Q: What does r2SCAN meta-GGA give for ZnCo11Al6Si12 (P31m)?
A: The DOS near EF (about ±0.4 eV) is 0.228 states/eV per atom.

Task: estimate the r2SCAN meta-GGA result for ordered Ge1.5Sn1.5Pb (C2).
Answer: DOS near EF (about ±0.4 eV) 0.128 states/eV per atom

Task: estimate the AM05 result for cubic Laves phase TaCr2.
Answer: DOS near EF (about ±0.4 eV) 1.040 states/eV per atom

Q: What does AM05 give for a tin-for-aluminum substitution (Sn_Al) (site 5 of 5) in La2AuAl7 (C222) (substitution level 1/21)?
A: The DOS near EF (about ±0.4 eV) is 0.403 states/eV per atom.